First-principles data

Q: What does r2SCAN+U give for Co(VO)2(PO4)2 (P2_1/c)?
A: The elastic stiffness constant C11 is 218 GPa, the elastic stiffness constant C12 is 80.2 GPa, the elastic stiffness constant C13 is 85.3 GPa, the elastic stiffness constant C22 is 136 GPa, the elastic stiffness constant C23 is 47.6 GPa and the elastic stiffness constant C33 is 149 GPa.

Task: estimate the r2SCAN+rVV10 result for C6H14ClGdN10O7 (P-1).
Answer: elastic stiffness constant C44 10.6 GPa, elastic stiffness constant C55 10.2 GPa, elastic stiffness constant C66 10.8 GPa, elastic stiffness constant C14 -3.9 GPa, elastic stiffness constant C15 -3.7 GPa and elastic stiffness constant C16 -2.2 GPa